Computed values

HSEsol gives Rb2LaBr5 (Pnma, orthorhombic) a computed Eg^dir of 5.43 eV, a ρ of 4.28 g/cm3 and an energy relative to the most stable decomposition products of -34 meV per atom.